Calculated properties

hexagonal SiC (space group #186), N on C's site at the stacking fault (4,1) on (0001), 4H polytype, Zhdanov notation read toward the Si face, charge state +1, relative to its bulk h site on the lower-energy side of the polar fault by PBEsol on rescaled r2SCAN geometries (VASP) (remark: not checked against measurements; uncertain by about 0.005 eV from the potential step across the fault) → E_site (cubic stacking, 0.3 Å from the fault midplane toward the anion face) 0.089 eV, segregation energy in a cubic-stacked layer 2.2 Å from the fault centre towards the cation face 0.169 eV, E_site (cubic stacking, 2.8 Å from the fault midplane toward the anion face) 0.035 eV
the reaction Rh(C2H4)2(Cp)* + O* → Rh(C2H4)2* + cyclo[CH(O)CHCHCHCH]* on Rh(211) by rev-vdW-DF2 (remark: this method puts whole depositions too far uphill; a pose with a barely broken bond is lower) → reaction energy for separately adsorbed reactants and products -0.73 eV
CI(g) + e⁻ → C(g) + I⁻(g) by ωB97M-V//ωB97X-D3(BJ) (remark: not checked against measurements) → 0 K thermochemical limit for the reaction -0.37 eV
regular Zn–O bond near the interface between amorphous InGaZn4O7 and amorphous HfO2 on top of it, 1.9 Å into the amorphous InGaZn4O7 from interface 2, total charge 0, reaction: among the atoms of Zn-O + HF, a step that breaks Zn-O, Zn-F, O-Hf, Hf-O and O-H and forms Zn-F, O-Hf, O-H and Hf-O by hybrid DFT (HSE06) (remark: one path at one site in one model; a more direct path may be much lower; may include a change elsewhere in the stack; not checked against measurements) → relative energy of the transition state (zero: separated neutral site and HF gas molecule) 0.30 eV
β-Si3N4(0001) passivated by 6.0 NH2 and 6.0 NH per nm², etch step (*N)2(*NH)SiF + HF(g) → (*N)2SiF2···*NH2 (HF adding across the Si-N back bond (to *NH)), 1.50 nm^2 surface supercell by r2SCAN+rVV10 → Si-F separation at the saddle point (bond formed in the reaction) 2.28 Å, N-H separation at the saddle point (bond formed in the reaction) 1.04 Å, interatomic F-H distance in the activated complex (bond cleaved by the reaction) 1.58 Å, lower bound on the imaginary frequency of the transition state 253 cm-1
the gas-phase reaction Ti(MeCp)(OtBu)3 → Ti(MeCp)(OH)(OtBu)2 + Me2C=CH2 by transition-state theory on ωB97M-V//PBE0-D3(BJ) (remark: not checked against measurements) → common logarithm of the unimolecular rate coefficient in the high-pressure limit (s⁻¹), 200 °C -11.9, common logarithm of the unimolecular rate coefficient in the high-pressure limit (s⁻¹), 300 °C -7.4, common logarithm of the unimolecular rate coefficient in the high-pressure limit (s⁻¹), 400 °C -4.3
amorphous 1:3:2 indium-gallium-zinc oxide, O atom (bonded to 3 Ga; 2.71 Å from the defect) at an O vacancy holding one H (charge +1; as H on metal; the missing O was bonded to 3 Ga; nearest metals Ga at 1.7 Å, Ga at 1.9 Å, Ga at 2.0 Å, Zn at 3.5 Å and Zn at 3.5 Å) by HSE06 on r2SCAN geometries (remark: such values missed their lab check; a learned potential made the glass) → ¹⁷O quadrupole coupling constant (C_Q) 6.42 MHz
F on O's site in amorphous In-Ga oxide (In:Ga = 1:1), at an O site originally bonded to In at 2.05 Å, In at 2.06 Å, In at 2.09 Å by hybrid DFT (HSE06) (remark: a learned potential made the glass; not checked against measurements; one site in one model) → reaction energy E_r for occupying the vacant O site from ½F2 (charge state going from 0 to +1, electron chemical potential at the CBM, negative if downhill) -3.81 eV, reaction energy E_r for occupying the vacant O site from ½F2 (charge state going from +2 to +1, electron chemical potential at the CBM, negative if downhill) -5.03 eV
otherwise clean 2×1-reconstructed Si(001) under an in-plane strain of −1.5%, reaction SiH2* → SiH* + H* (decomposition of an adsorbed fragment; the group's H moves to a surface Si atom that is bonded to its site) bridging neighbouring atoms of two dimers in one row (Si and Si), periodic surface cell, 2.29 nm² by RPBE//r2SCAN+rVV10 (remark: r2SCAN+rVV10 missed its lab check on barriers; a spin crossing wasn't calculated; a state with two lone dangling bonds may have a lower, spin-polarized form) → activation energy 0.81 eV
gaseous Al(N(CH3)2)2(CH3) by ωB97X-D3(BJ) → electric dipole moment 0.17 D
silanol-terminated SiO2 (α-cristobalite, (101) face) with 4.9 single ≡Si–OH sites per nm², Cl atom (in Cl3HHfInO2; bonded to Hf; one of 2 alike) of the adsorbed product of the step In-O-H* + HfCl4 → In-O-HfCl3* + HCl (earlier: InMe3 binds at O-H and loses Me as CH4, then H2O replaces the grafted group's Me with OH, releasing CH4 (twice)), surface coverage 0.61 nm⁻² by PBEsol ΔSCF on r2SCAN+rVV10 geometries (remark: its lab check passed, but had no case like this; the product may have lower forms) → Cl 2p3/2 binding energy (referenced to the vacuum level of the adsorbate-free surface, calibrated to one measured line) 204.33 eV
the reaction CH2COH* → CHCOH* + H* on Ni(111) by rev-vdW-DF2 (remark: this method missed its lab check; the saddle is mainly another motion than the bond's breaking) → transition-state energy relative to the adsorbed reactant 0.22 eV